Calculated properties

With RPBE-D3//r2SCAN+rVV10, we obtain for hexafluoroacetylacetone (enol) adsorbed on 4H-SiC(0001), with one OH on each top Si atom (undissociated, 1.02 molecules/nm²) (remark: not checked against measurements; an idealized termination) an adsorption energy (negative if bound) of -0.46 eV.